Calculated properties

According to DFT-HSE06, La2Ni3IrSn4 (C222) has a density of states within about 0.4 eV of the Fermi level of 0.493 states/eV per atom.
At the DFT (LDA) level, the (010) MgCdHgS3 surface (Imm2) (10.3 Å thick) (remark: doubtful: it includes the strain energy of another functional's geometry) shows a surface energy of 0.51 J/m².
In the lab, Cu3Sn (ε) shows a formation enthalpy of -31 kJ/mol (298 K). At the DFT (LDA) level, Cu3Sn (P63/mmc) (remark: doubtful: it includes the strain energy of another functional's geometry) shows an energy of formation of 0.02 eV per atom.
According to DFT-r2SCAN, Mn2Pd3Ag6 (C2/m) has a net moment of 0.83 μB per atom.
According to LDA (VWN), the (100) surface of SrPdRuGe2 (I-4m2) (6.3 Å film) has a density of states within about 0.2 eV of the Fermi level of 0.589 states/eV per atom.
At the DFT (LDA) level, a two-dimensional structure of CdCl2 (cadmium chloride) (R-3m) (3 layers thick) shows an ionization potential of 7.85 eV.
According to DFT-r2SCAN, La2In2Zn2TeSe5 (Pm) has a volume of 31.7 Å³ per atom.
At the MACE-MPA-0 (machine-learned potential) level, a Zr substitutional on Ti in Heusler TiCo2Al (Fm-3m) (1 in every 8 substituted) shows a substitution energy of 0.58 eV.
According to DFT-PBEsol, YAg6Al4 (P-6m2) has a density of states within about 0.4 eV of the Fermi level of 0.339 states/eV per atom.
According to DFT-PBEsol, Sr2B4SnPbS12 (P-1) has a theoretical band gap of 0.58 eV.
According to DFT-r2SCAN, Sn4Cd2Te5S (Cmmm) has a volume of 30.2 Å³ per atom.
At the r²SCAN+SOC level, Ti2Pt3Zn2 (R-3m) shows a volume of 16.1 Å³ per atom.
At the DFT-HSE06 level, Rh2CoSb (I4/mmm) shows a theoretical band gap of 0.00 eV.
At the PBEsol+DMFT level, Nb8Co (I4/mmm) shows a largest lasting moment of a d shell in the paramagnet of 0.235 μB, a largest instantaneous moment of a d shell of 1.743 μB and a mass enhancement of the quasiparticles of 1.159.
At the DFT-r2SCAN level, ScMnFe2C (P4/mmm) shows a density of states within about 0.4 eV of the Fermi level of 0.848 states/eV per atom, a spin polarisation near the Fermi level of -34.55 % and a largest spin moment on one atom of 2.285 μB.
According to TM, Sn5PbSiO8 (P1) (dopants close together) (remark: doubtful: it includes the strain energy of another functional's geometry) has an interaction energy of the pair (negative for attraction) of 0.043 eV.
According to MS1, Be2SnSiSb4 (I-4) has a volume of 26.4 Å³ per atom.
According to DFT (LDA), the (110) Co4ZnGa3 surface (P4/mmm) (10.0 Å thick) has a work function of 5.08 eV.
At the DFT-r2SCAN level, Rb2MoWBr12 (R-3m) shows a net moment of 0.12 μB per atom.
At the DFT-r2SCAN level, a P substitutional on S (next to 1 Mg and 3 Zn) in MgZn3S2Te2 (Pm) (1 in every 8 substituted) shows a theoretical widest gap near the Fermi level of 1.244 eV and a theoretical gap between filled and empty levels of 0.000 eV.
At the HSE12s level, a neutral Ga-on-Mg antisite in MgV4GaC2 (P-6m2) (32-atom cell) shows a density of states within about 0.4 eV of the Fermi level of 0.464 states/eV per atom.
At the MACE-MPA-0 (machine-learned potential) level, PtZn3 (Pmmn) shows a volume of 14.4 Å³ per atom.
According to DFT-r2SCAN, the (11-20) CsRb3Au4 surface (R-3m) (11.5 Å thick) has an electron affinity of 2.24 eV.
At the DFT-r2SCAN level, the (11-20) RbCeSe2 surface (R-3m) (4.3 Å thick) (remark: doubtful: the cell isn't fully relaxed) shows an electron affinity of 2.57 eV.
At the HISS level, the (10-10) SrPd2In surface (P63/mmc) (4.0 Å thick) (remark: doubtful) shows a density of states within about 0.2 eV of the Fermi level of 0.456 states/eV per atom.
According to DFT-PBEsol, neutral antisite Se on the Pb sublattice (next to 4 S and 2 Te) in Pb8S5SeTe2 (P2/m) (32-atom supercell, elemental reference states) has a defect formation energy of 1.81 eV.
At the DFT-r2SCAN level, CoNi3Cu4 (Cmm2) shows a lattice constant a of 5.035 Å, a lattice constant b of 6.997 Å and a lattice constant c of 5.011 Å.
At the TM level, Zr2GaN (R3m) (remark: doubtful: it includes the strain energy of another functional's geometry) shows an energy of formation of -1.24 eV per atom.
According to r²SCAN+SOC, the (100) Hf4NbC5 surface (I4/m) (10.8 Å thick) (remark: doubtful: it includes the strain energy of another functional's geometry) has a surface energy of 2.53 J/m².
According to DFT-PBEsol, Pd at a substitutional site in face-centered cubic ruthenium (1 in every 27 substituted) has a density of states within about 0.4 eV of the Fermi level of 1.017 states/eV per atom.
At the PBEsol+D3 level, a neutral Zn vacancy defect in Hg2Zn2OF6 (Fd-3m) (44-atom supercell, elemental reference states) (remark: doubtful: it includes the strain energy of another functional's geometry) shows a defect formation energy of 7.43 eV.
According to HISS, NbMnAu2 (P4/mmm) has a density of states within about 0.4 eV of the Fermi level of 0.442 states/eV per atom and a largest spin moment on one atom of 4.530 μB.